With GGA-PBEsol, we obtain for chalcostibite copper antimony disulfide (at 3 GPa) a mh* (harmonic average over directions) of 2.072 m_e. With r²SCAN, we obtain for KNaPH (P3m1, #156) a mh* (harmonic average over directions) of 1.081 m_e. Calculations on aluminum tetraoxycarbide (Cmc21, #36) (-1% biaxial strain in the (001) plane) with r²SCAN (remark: doubtful) yield a mh* (harmonic average over directions) of 5.067 m_e. Calculations on C10H22MgN4O16P4 (P-1) (at 2 GPa) with rVV10 yield a mh* (harmonic average over directions) of 3.484 m_e. Calculations on Sr3NbN3 (Cmcm, #63) with TASK (remark: doubtful) yield a mh* (harmonic average over directions) of 1.531 m_e. With TASK, we obtain for nitrogen (Immm, #71) (at 1.5 GPa) (remark: doubtful) a mh* (harmonic average over directions) of 4.299 m_e. Calculations on C18H10S4 (P-1, #2) (at 6 GPa) with r²SCAN+rVV10 yield a mh* (harmonic average over directions) of 0.657 m_e. Calculations on C16F8I2 (P21/c, #14) (at 4 GPa) with rVV10 yield a mh* (harmonic average over directions) of 1.860 m_e. Calculations on La2GeBr2 (P-3m1) with rev-vdW-DF2+SOC yield a mh* (harmonic average over directions) of 0.852 m_e. Calculations on InGaMgO4 (R3m) with GGA-PBEsol (remark: doubtful) yield a mh* (harmonic average over directions) of 2.799 m_e. With r²SCAN+D3(BJ), we obtain for As2SSe2 (R-3m, #166) (+2.4% uniaxial strain along [11-20]) (remark: doubtful) a mh* (harmonic average over directions) of 0.392 m_e. Calculations on MgZnC2N4 (R-3m, #166) with r²SCAN yield a mh* (harmonic average over directions) of 1.277 m_e.